Computed values

At the HISS level, a Mn dopant on an Al site in rhombohedral perovskite LaAlO3 (net spin moment: 3 μB for charge +1, 4 μB for charge 0) (remark: a lower electronic state was found; such values missed their lab check) shows a relaxation energy in charge state +1, from the equilibrium geometry of charge state 0 of 1.43 eV, a Huang–Rhys factor for lattice relaxation after the charge-state change 0 → +1, evaluated in charge state +1 of 32, an energy of the effective phonon mode at charge +1, 1D configuration coordinate for the +1/0 transition of 40 meV, a relaxation energy in charge state 0, from the equilibrium geometry of charge state +1 of 1.55 eV, a Huang–Rhys factor for lattice relaxation after the charge-state change +1 → 0, evaluated in charge state 0 of 36 and an energy of the effective phonon mode at charge 0, 1D configuration coordinate for the +1/0 transition of 39 meV.

According to r²SCAN, a Bi dopant on a Sn site in cassiterite (SnO2) (net spin moment: 0 μB for charge +1, 1 μB for charge 0) (remark: from an extrapolated curve; such values missed their lab check) has a relaxation energy in charge state 0, from the equilibrium geometry of charge state +1 of 0.74 eV and a Huang–Rhys factor for lattice relaxation after the charge-state change +1 → 0, evaluated in charge state 0 of 13.

At the HISS level, the Mg-Ti pair (Mg_Hf–Ti_Hf) in baddeleyite-type HfO2 (N↑ − N↓ equivalent to 0 μB at q = 0 and 1 μB at q = -1, higher-lying local minimum at q = -1) (remark: one charge is never the lowest (negative U); such values missed their lab check) shows a relaxation energy in charge state 0, from the equilibrium geometry of charge state -1 of 1.22 eV, a Huang–Rhys factor for lattice relaxation after the charge-state change -1 → 0, evaluated in charge state 0 of 21, an energy of the effective phonon mode at charge 0, 1D configuration coordinate for the 0/-1 transition of 52 meV, a relaxation energy in charge state -1, from the equilibrium geometry of charge state 0 of 1.28 eV, a Huang–Rhys factor for lattice relaxation after the charge-state change 0 → -1, evaluated in charge state -1 of 23 and an energy of the effective phonon mode at charge -1, 1D configuration coordinate for the 0/-1 transition of 50 meV.

According to HSE, interstitial Fe in sapphire (Al2O3) (net spin moment: 1 μB for charge -1, 2 μB for charge -2) (remark: one charge is never the lowest (negative U); the spin is unsure; a lower electronic state was found; such values missed their lab check) has a relaxation energy in charge state -1, from the equilibrium geometry of charge state -2 of 1.76 eV.